Simulation summary

LAK on r2SCAN geometries run on InGaZnO₄ quenched into the amorphous state at 3 K ps⁻¹, O atom (bonded to 1 In, 1 Ga and 1 Zn; to 1 In, 1 Ga and 2 Zn without the defect; 2.96 Å from the defect) at interstitial H (charge -1; as H on metal; nearest metals Zn at 1.7 Å, In at 2.0 Å, Ga at 2.4 Å, Zn at 3.0 Å and Ga at 3.1 Å) (remark: such values missed their lab check; a learned potential made the glass; usually not the lowest form at this charge) finished: quadrupole coupling C_Q of ¹⁷O = 3.11 MHz